Calculated properties

We ran DFT-LDA on AlN with dual cation substitution by Zn (16.7%) and Hf (16.7%) in the layered-hexagonal (h-BN-type) phase, layers held planar (clamped to the wurtzite phase's (0001) plane at +2% biaxial strain, one quasi-random Al32Zn8Hf8N48 cell) (remark: not checked against measurements) and found that its energy relative to the wz film is 170.6 meV per formula unit.
When AlN with dual cation substitution by Zn (16.7%) and Zr (16.7%) in the layered-hexagonal (h-BN-type) phase, layers held planar (clamped to the wurtzite phase's (0001) plane at +3% biaxial strain, one quasi-random Al32Zn8Zr8N48 cell) is calculated with HSE06 on r²SCAN+rVV10 geometries (remark: not checked against measurements), the energy relative to the wz film is 150.3 meV per formula unit.